First-principles data

PBEsol run on PtPd [P-6m2] finished: a-axis lattice constant = 2.720 angstrom, unit-cell edge length c = 4.632 angstrom, mass per unit volume = 16.87 g/cm³, mean nearest-neighbour (NN) spacing = 2.720 angstrom
HISS+SOC run on Li2LaBiTe4 [P2/m], on the lattice of Li2YBiTe4 finished: calculated band-gap energy = 1.26 eV
PBEsol run on Th2N2Se [P-3m1], uniaxial [1-100] strain of +2%, laterally clamped finished: lowest zone-center optical phonon frequency (negative if imaginary) = 96.86 cm^-1, average high-frequency dielectric constant = 8.271, orientationally averaged refractive index in the long-wavelength limit = 2.876
LDA run on Al4TiO8 [C2/m] (remark: doubtful) finished: CBM effective mass = 1.86 m_0